Calculated properties

Compound	Space group	System	observed	Theory	Remark	Result
ζ-Mn2N	Pbcn	+1.2% uniaxial strain along [001]	unstrained Mn2N (ξ-Fe2N type, Pbcn): ordered moment 1.4 μB (for Mn, 230 K, neutron diffraction)	GGA-PBEsol	-	D(E) averaged from about 0.4 eV below to about 0.4 eV above EF 0.780 states/eV per atom; spin polarisation near the Fermi level 4.57 %; maximum local spin moment 2.086 μ_B
Co4MnW3P4	Pm, no. 6	-	-	GGA-PBEsol	-	D(E) averaged from about 0.4 eV below to about 0.4 eV above EF 0.723 states/eV per atom; spin polarisation near the Fermi level -0.38 %; maximum local spin moment 2.518 μ_B
Pb3CuZr5	P6_3/mcm, no. 193	at 0.5 GPa	-	GGA-PBE	-	D(E) averaged from about 0.4 eV below to about 0.4 eV above EF 0.783 states/eV per atom
Co4RuSi10	R-3m, no. 166	+1.5% uniaxial strain along [0001]	-	DFT-LDA	-	D(E) averaged from about 0.4 eV below to about 0.4 eV above EF 0.367 states/eV per atom
CoAgCuAl	I-4m2	+1% biaxial strain in the (001) plane	-	GGA-PBEsol	-	D(E) averaged from about 0.4 eV below to about 0.4 eV above EF 0.878 states/eV per atom; maximum local spin moment 0.979 μ_B; E_strained − E_unstrained 0.789 meV per atom; mean in-plane stress σ∥ (positive = tensile) 1.015 GPa
ZrHfCN	P2/m, no. 10	P2/m order with 25% unlike pairs	-	TPSS	-	D(E) averaged from about 0.4 eV below to about 0.4 eV above EF 0.237 states/eV per atom
Ni5Ru3Ge2Si2	P3m1, no. 156	-0.8% biaxial strain in the (0001) plane	-	GGA-PBEsol	-	D(E) averaged from about 0.4 eV below to about 0.4 eV above EF 0.629 states/eV per atom; E_strained − E_unstrained 2.072 meV per atom; mean in-plane stress σ∥ (positive = tensile) -3.468 GPa
W3NbSSe7	P3m1, no. 156	+1% uniaxial strain along [1-100]	-	GGA-PBE	-	D(E) averaged from about 0.4 eV below to about 0.4 eV above EF 0.209 states/eV per atom
FeTe	Cmcm, no. 63	-	FeTe (P4/nmm): ordered moment 2 μB (for Fe, approximate, slightly off-stoichiometric)	GGA-PBEsol	-	D(E) averaged from about 0.4 eV below to about 0.4 eV above EF 1.162 states/eV per atom; maximum local spin moment 0.682 μ_B
Nb2ZrSnS8	P3m1, no. 156	-0.8% biaxial strain in the (0001) plane	-	GFN1-xTB (tight binding)	doubtful: it relaxed to a cell whose proportions differ from the given one's by over 8%	D(E) averaged from about 0.4 eV below to about 0.4 eV above EF 0.698 states/eV per atom; E_strained − E_unstrained 0.528 meV per atom; mean in-plane stress σ∥ (positive = tensile) -0.895 GPa
Mo2W2Se3Te5	Pm, no. 6	-	-	optB88-vdW	-	D(E) averaged from about 0.4 eV below to about 0.4 eV above EF 0.336 states/eV per atom
Hf4CN3	I4/mmm	-	-	GGA-PBEsol	-	D(E) averaged from about 0.4 eV below to about 0.4 eV above EF 0.246 states/eV per atom; total energy with respect to the C2/m configuration with 46% unlike-atom pairs -1.211 meV per atom